Within DFT (r2SCAN), orthorhombic perovskite O₃SrZr (space group Pnma, #62) (gap: HSE06, wavelength: 589, thickness: 500) is found to have a theoretical Kane energy parameter of the lowest vertical band-to-band transition of 0.00 eV. Within DFT (r2SCAN), monoclinic Ca₃Ga₂O₆ (space group P2₁, #4) (gap: HSE06, wavelength: 205, thickness: 500) is found to have a theoretical Kane energy parameter of the lowest vertical band-to-band transition of 0.00 eV.